Simulation summary

| Compound | Space group | Case | Theory | Calculated band-gap energy [eV] |
|---|---|---|---|---|
| LaAgOSe | P4/nmm, no. 129 | -2% uniaxial strain along [001] | HSE06 hybrid DFT | 2.17 |
| ScInAl2N4 | C2/m | +2% biaxial strain in the (001) plane | TPSSh | 2.65 |
| InB3PSb3 | Pmm2, no. 25 | - | r2SCAN meta-GGA | 0.00 |
| Ni2PdSn | Cmcm, no. 63 | on the lattice of Ni2AuSn | HSE06 hybrid DFT | 0.00 |
| ZnCdAl4O8 | C2/m, no. 12 | - | DFT (PBEsol) | 2.47 |
| Zr2MoMg | P4/mmm | - | HISS | 0.00 |
| CsBeBrCl2 | Cc, no. 9 | - | DFT-LDA | 4.75 |
| NbVMo2 | Fm-3m | - | DFT-LDA | 0.00 |